Rh4CrMo in Amm2, #38 | r2SCAN | bulk modulus 248 GPa